Calculated properties

formula, space group, system, method, remark, DOS within ~0.2 eV of EF [states/eV per atom]
Cu3Ni, I4/mmm, +2% uniaxial strain along [100], DFT (PBEsol), "doubtful: the average over energy may be far from the value at the Fermi level itself, and can even change the other way", 0.448